Simulation summary

r2SCAN meta-GGA run on monoclinic H₇RhSr₂ [C2/c, No. 15] finished: ΔEf = -0.62 eV atom⁻¹
r2SCAN+rVV10 run on monoclinic Ca₂NaScTe₄ [P2/m, No. 10] finished: ΔEf = -1.60 eV atom⁻¹
r2SCAN meta-GGA run on monoclinic RuY₄Zn [C2/c, No. 15] finished: ΔEf = -0.29 eV atom⁻¹
r2SCAN meta-GGA run on rhombohedral CrGe₂Rh₄ [R3̄m, No. 166] finished: ΔEf = -0.43 eV atom⁻¹